bilayer of MoSSe (S-Mo-Se from the bottom) on MoSSe (Se-Mo-S from the bottom) with its upper layer shifted 1/6 of the cell's long diagonal from AbA AbA stacking, at -4% biaxial strain, sites lettered from the bottom, anions in capitals, AbA BcB is at 1/3 by r2SCAN+rVV10 (remark: not checked against measurements) => stacking energy relative to AbA BcB 40.55 meV per unit cell, interlayer gap Δz between the interfacial atomic planes 3.456 Å, ΔV (top vacuum − bottom vacuum) -9.2 mV